Q: What does PBEsol on HSE06 geometries give for an Al(Zr)-Y(Zr) pair in m-ZrO2 (charge -1, spin 1/2, about C1 symmetry, nucleus: Zr with 7 O at 2.08 to 2.22 Å, 3.2 Å from the atom with the most spin) (remark: this charge is never the stable one; the isotropic part lacks core polarization)?
A: The ⁹¹Zr dipolar hyperfine term T (A∥ = a_iso + 2T) is 0.21 MHz.